DFT results

Formula & Functional & E_rel (start = 0) [eV] \\
\hline
Si: silicon with 1 B added and 4 Si removed, in charge state −2, structure 2e0083 & DFT (r2SCAN) & -1.84 \\